DFT results

## amorphous In-Ga-Zn-O (In:Ga:Zn = 2:1:3), O atom (neighbours Ga at 1.86 Å (which has 4 O), Zn at 2.10 Å (4 O), Zn at 2.19 Å (4 O), In at 2.19 Å (5 O); 2.37 Å from the defect) at an O vacancy (charge 0; the missing O was bonded to 2 In, 1 Ga and 1 Zn; nearest metals In at 1.9 Å, In at 2.2 Å, Ga at 2.4 Å, Zn at 3.0 Å and Zn at 3.4 Å)
LAK on r2SCAN geometries results
remark: such values missed their lab check; a learned potential made the glass; includes a lasting rearrangement of the glass
¹⁷O quadrupolar coupling constant C_Q: -1.73 MHz
η (EFG): 0.64

## reactant complex of the gas-phase oxidative addition Ir(C2H4)(acac) + H2O → IrH(C2H4)(acac)(OH), singlet; acac: acetylacetonate
PBE0-D3(BJ)//ωB97X-D3(BJ) results
remark: not checked against measurements
enthalpy at 298 K with respect to the infinitely separated reactants: -108.9 kJ/mol

## Mo(NH)(OH)Cl adsorbed on Mo/N-terminated β-Mo2N(001)
optB88-vdW//rev-vdW-DF2 results
remark: the same calculation in rev-vdW-DF2 missed its lab check
ΔE_f (vs. Mo(s), HCl(g), NH₃(g), H₂O(g), H₂(g)): -3.19 eV

## otherwise H-covered Si(001)-2×1 with rebonded SB steps, reaction GeH2(g) → GeH2* (addition to dangling bonds; the Ge atom bridges the two sites) at two neighbouring rebonded atoms at a step's foot (bare Si and bare Si), 4.73 nm² cell
rev-vdW-DF2//r2SCAN+rVV10 results
remark: not checked against measurements
energy of the product relative to the separated reactants: -3.31 eV

## Ir_2 cluster on the clean W-terminated WC(0001) surface, not reacted with the substrate
r2SCAN+rVV10 results
remark: this method missed its lab check
energy of the heaped or upright form less the flat-lying form: 4.45 eV

## isolated neutral Mo–Mo atom pair, lowest electronic state obtained, classical binary collision, repulsive part of the potential only, energy in the centre-of-mass frame
scalar-relativistic PBE0 results
remark: not checked against measurements
diffusion cross-section Q⁽¹⁾ at E = 100 eV: 4.33 Å²
diffusion cross-section Q⁽¹⁾ at E = 300 eV: 2.96 Å²
diffusion cross-section Q⁽¹⁾ at E = 1000 eV: 1.74 Å²
diffusion cross-section Q⁽¹⁾ at E = 3000 eV: 0.917 Å²

## oxidation of the Si–Ge bond in the SiGe cluster model Si(GeH₃)(OH)₂-GeH₃ by H₂O₂ in aqueous solution, 1 M etchant, +3 explicit H2O, multi-step oxidation
ωB97M-V/SMD//B3LYP-D4 results
remark: this method missed its lab check; ωB97M-V's barriers for Ge and SiGe are far above those from measured etch rates
effective activation Gibbs energy at 25 °C (maximum rise above the lowest preceding minimum, reactants included): 99.2 kJ/mol
log10 of the pseudo-first-order Eyring rate constant per bond in s⁻¹ at 25 °C and 1 mol/L etchant: -4.6
base-10 logarithm of the second-order rate constant per bond in L/(mol·s) from the Eyring equation at 25 °C and infinite dilution: -4.6

## Mo (molybdenum) (Im-3m, no. 229), Mn impurity on the (110) surface, unreconstructed vicinal (5 4 -1) surface, steps along [1-11], terrace width 11.5 Å, one Mn per 8.1 Å of step length, Mn adatom attached to the step
DFT-PBEsol results
local magnetic moment on Mn: 3.5 μB

## diffusion of the Si vacancy along the Σ5 (310)[001] symmetric tilt grain boundary in fluorite CoSi2
DFT-PBEsol results
remark: not checked against measurements
E_segr vs the same defect in bulk CoSi₂ (<0 = bound): -1.57 eV

## elementary step Ti(NH₂)I₄* → Ti(NH)I₄* + H* at the N/Ti-terminated (100) surface of TiN
harmonic transition-state theory on RPBE//rev-vdW-DF2 results
decadic logarithm of the forward rate coefficient in s⁻¹ at 200 °C: 0.6
decadic logarithm of the forward rate coefficient in s⁻¹ at 300 °C: 2.7
decadic logarithm of the forward rate coefficient in s⁻¹ at 400 °C: 4.3
log10 of the reverse rate constant in s⁻¹ at 300 °C, per site at unit coverages: 6.9

## an interstitial O2 molecule in amorphous In-Ga oxide (In:Ga = 3:1), at a site beside a void where it rests at charge 0 as a triplet O2 molecule, with O bonded to no metal, and O bonded to no metal, Fermi level at the conduction band minimum, against O2 gas
HISS results
remark: a learned potential made the glass; not checked against measurements, and a related check on crystals missed; without dispersion; one site in one model
charged-state formation energy (q = 0): 1.37 eV
charged-state formation energy (q = -1): 0.47 eV
charged-state formation energy (q = -2): -0.36 eV

## gaseous ZnEt(OiPr), name: ethyl(isopropoxo)zinc
ωB97M-V without VV10//ωB97X-D3(BJ) results
electric dipole moment: 1.34 D

## gas-phase dissociation Se(NH2)(NEtMe) → Se(NH2) + NEtMe
r2SCAN-D4//ωB97X-D3(BJ) results
remark: not checked against measurements
bond cleavage energy at 0 K: 1.70 eV

## (In, Ta)-codoped t-Hf₀.₅Zr₀.₅O₂ (P42/nmc) with dopants on 3.12% and 3.12% of cation sites, respectively, fully relaxed Hf₁₅Zr₁₅InTaO₆₄ supercell, one special quasi-random structure
DFT-PBEsol results
remark: not checked against measurements
calculated energy band gap (counting any defect levels): 3.9 eV

## tetragonal zirconium dioxide, Coᵢ
r2SCAN with HSE06 band edges results
remark: a lower state may be missing; less sure for a partly filled d or f shell; an unsure finite-size correction; the carriers may be the host's own; a charge may not be stable; the host's gap may be too narrow
(+7/+6) level relative to the valence band maximum: 0.49 eV
(+7/+6) level's depth below the conduction band minimum: 5.22 eV

## stack of amorphous HfO₂ between TiN(111) electrodes with 5.2 extra O atoms/nm², int. 2
DFT-r2SCAN results
remark: one small model of the interface; the same calculation in HSE06 failed its lab check
electron injection barrier from the gate Fermi level into the oxide conduction band: 0.65 eV